First-principles data

Calculations on SiH4 adsorbed on a fluorinated α-Al2O3(1-102) surface bearing 8.2 terminal F/nm² and 8.2 bridging F/nm² (coverage 0.82 × 10¹⁴ cm⁻², molecular state) with r2SCAN+rVV10 (remark: the surface is metastable, as it has a lower form) yield a deformation energy of the surface of 0.01 eV, a deformation energy of the adsorbate of 0.00 eV, an interaction energy of the deformed adsorbate and surface of -0.23 eV, a nonlocal dispersion term of the adsorption energy of -0.14 eV, a zero-point energy change on adsorption of 0.05 eV and a highest harmonic wavenumber of the adsorbate of 2252 cm-1.

With r2SCAN on r2SCAN+rVV10 geometries, we obtain for a C atom (in C8H19MoN2O; bonded to 3 H and C; one of 6 alike) of the adsorbed product of the step O-Mo(NtBu)2(NMe2)* + H2O → O-Mo(NtBu)2(OH)* + HNMe2 (earlier: Mo(NtBu)2(NMe2)2 binds at O-H and loses NMe2 as HNMe2) on OH-terminated α-cristobalite SiO2(101) bearing 4.9 single Si–OH groups per square nanometer (coverage = 0.61/nm2) (remark: the product may have lower forms) a Bader charge of C (ground state) of -0.03 e, a Bader charge of C (with the core hole, counting its charge) of -1.11 e, an adsorbate's gain of Bader electrons with the core hole (which overstates the charge transfer) of 0.08 and a range of the initial-state C 1s shifts over the like atoms (highest less lowest) of 0.32 eV.

With r²SCAN, we obtain for an O atom (bonded to 1 Ga and 2 Zn; 2.45 Å from the defect) at interstitial H (charge +1; as a hydroxyl; nearest metals Zn at 2.6 Å, In at 2.8 Å, Zn at 2.8 Å, In at 2.9 Å and Ga at 3.0 Å) in amorphous 5:1:3 indium-gallium-zinc oxide (remark: such values missed their lab check; a learned potential made the glass; includes a lasting rearrangement of the glass) a quadrupole coupling C_Q of ¹⁷O of 4.55 MHz and a field-gradient asymmetry η of 0.37.

Calculations on OH adsorbate on a clean TiN(100) substrate (coverage 0.86 × 10¹⁴ cm⁻², molecular state) with rev-vdW-DF2 (remark: the same calculation in r2SCAN+rVV10 missed its lab check) yield an adsorption energy (negative if bound) of -4.03 eV.